trigonal Na6OS2 [P-3m1] was studied in r2SCAN, where its density equals 2.195 g/cm³, its mean distance to the nearest neighbour equals 2.379 Å, its lattice constant a equals 6.480 Å, its lattice constant c equals 4.537 Å and its mean distance from the S site to its 12 nearest neighbours equals 3.059 Å.

cubic BiHfNi [F-43m] (+1.5% biaxial strain parallel to (110)) was studied in r2SCAN, where its density equals 12.18 g/cm³, its mean distance to the nearest neighbour equals 2.682 Å, its shortest distance from Ni to its first shell of neighbours equals 2.681 Å, its longest distance from Ni to its first shell of neighbours equals 2.726 Å and its strain normal to the (110) plane equals -1.571 %.

Within HSE06+D3, monoclinic Au2In2SSe3 [Pm] is found to have a density of 6.771 g/cm³, a mean distance to the nearest neighbour of 2.412 Å, a lattice constant a of 4.763 Å, a lattice constant b of 6.805 Å, a lattice constant c of 6.754 Å and a β of the conventional cell of 91.27 °.

Within r2SCAN, tetragonal RuV2 [P4/mmm] is found to have a density of 8.504 g/cm³, a mean distance to the nearest neighbour of 2.563 Å, a lattice constant a of 2.968 Å, a lattice constant c of 8.999 Å and a mean distance from the V site to its 8 nearest neighbours of 2.571 Å.

When unstrained Li3N (P6/mmm) is measured, the density is 1.27 g/cm³. cubic lithium nitride [Pm-3m] (+3% uniaxial strain parallel to [001]) was studied in PBEsol, where its density equals 0.982 g/cm³, its mean distance to the nearest neighbour equals 1.940 Å, its shortest distance from Li to its first shell of neighbours equals 1.925 Å, its longest distance from Li to its first shell of neighbours equals 1.986 Å and its mean transverse strain equals -0.145 %.

Within PBEsol, orthorhombic CdMg2Te3 [Imm2] is found to have a density of 4.477 g/cm³, a mean distance to the nearest neighbour of 2.791 Å and a mean distance from Mg to its 4 nearest neighbours of 2.787 Å.

Within r2SCAN, cubic CaCu2Sr [Fm-3m] is found to have a density of 4.360 g/cm³, a mean distance to the nearest neighbour of 3.159 Å, a lattice constant a of 7.295 Å and a mean distance from the Cu site to its 8 nearest neighbours of 3.159 Å.

Within HSE06, monoclinic CuO3Ta [C2/m] is found to have a density of 6.876 g/cm³, a mean distance to the nearest neighbour of 1.849 Å, a lattice constant a of 9.567 Å, a lattice constant b of 8.562 Å, a lattice constant c of 6.904 Å and a β of the conventional cell of 87.78 °.

Within r2SCAN, tetragonal AgSnZr [I4mm] is found to have a density of 8.352 g/cm³, a mean distance to the nearest neighbour of 3.017 Å, a lattice constant a of 3.192 Å, a lattice constant c of 12.40 Å and a mean distance from the Sn site to its 12 nearest neighbours of 3.123 Å.

Within r2SCAN, trigonal CaGa2LaSi2 [P-3m1] is found to have a density of 4.691 g/cm³, a mean distance to the nearest neighbour of 2.654 Å and a mean distance from Ga to its 3 nearest neighbours of 2.402 Å.

PtPd2In3 [P4/mmm] was studied in r2SCAN, where its density equals 11.89 g/cm³, its mean distance to the nearest neighbour equals 2.832 Å, its lattice constant a equals 3.276 Å, its lattice constant c equals 9.795 Å and its mean distance from the Pt site to its 8 nearest neighbours equals 2.838 Å.

kesterite-type CuLi2PS4 was studied in HSE06, where its density equals 2.612 g/cm³, its mean distance to the nearest neighbour equals 2.187 Å, its lattice constant a equals 5.516 Å, its lattice constant c equals 9.890 Å and its mean distance from Li to its 4 nearest neighbours equals 2.455 Å.

trigonal Cd2Pb2SSe3 [P3m1] was studied in r2SCAN, where its density equals 5.823 g/cm³, its mean distance to the nearest neighbour equals 2.721 Å, its lattice constant a equals 4.304 Å, its lattice constant c equals 16.14 Å and its mean distance from the Pb site to its 4 nearest neighbours equals 2.944 Å.

Cd2Zn4SOTe4 [C2] was studied in r2SCAN, where its density equals 5.688 g/cm³, its mean distance to the nearest neighbour equals 2.407 Å, its lattice constant a equals 5.940 Å, its lattice constant b equals 17.31 Å, its lattice constant c equals 5.935 Å and its β of the conventional cell equals 91.14 °.

Within r2SCAN, monoclinic S3SeSi2 [C2] is found to have a density of 2.742 g/cm³, a mean distance to the nearest neighbour of 2.162 Å, a lattice constant a of 10.36 Å, a lattice constant b of 5.587 Å, a lattice constant c of 5.697 Å and a β of the conventional cell of 121.8 °.

cubic InOSc3 [Pm-3m] was studied in r2SCAN, where its density equals 5.029 g/cm³, its mean distance to the nearest neighbour equals 2.406 Å, its lattice constant a equals 4.443 Å and its mean distance from the In site to its 12 nearest neighbours equals 3.142 Å.